1. WMoSe2Te2 in P-6m2, -1.2% biaxial strain in the (0001) plane: PBE+D3(BJ) calculated band gap 0.49 eV
2. SnBa2As2 in Cmc2_1: MACE-MPA-0 (machine-learned potential) lowest zone-center optical phonon frequency (negative if imaginary) 35.02 cm^-1
3. CuGaRbN2 in P-4m2, ε = +3% along [001], all other strain components zero: LDA (remark: doubtful) uniaxial stress (tension positive) 2.669 GPa
4. Mo6WC7 in P-6m2, biaxially strained by -0.8% in the (11-20) plane: r²SCAN unit cell dimension a 2.901 Å, c lattice constant 19.61 Å, theoretical density 9.736 g cm⁻³, nearest-neighbor distance averaged over all atoms 2.183 Å, minimum first-shell coordination distance d_min of C 2.181 Å, distance from C to its farthest first-shell neighbor 2.193 Å